Computed values

| Compound | Symmetry | Method | Remark | net magnetization [Bohr magnetons per atom] |
|---|---|---|---|---|
| La6Ir2Pt | P-31m, No. 162 | DFT (r2SCAN) | - | 0.00 |
| Ca2Si2Sb3P | C2 | r2SCANh | - | 0.00 |
| Ba4Zn3Ga5 | P-6m2, No. 187 | DFT (r2SCAN) | the magnetic order is undecided | 0.01 |
| InSbTe4 | C2/m, No. 12 | HSE06+D3 | - | 0.00 |